Computed values

According to DFT (r2SCAN), Zn₈Au₂Mn (space group #71) has a states at the Fermi level of 0.28 per eV per atom. According to DFT (r2SCAN), IrWNb₆ (space group #38) has an elastic constant (C44) of 55.7 GPa, an elastic constant (C55) of 110 GPa and an elastic constant (C66) of 66.5 GPa.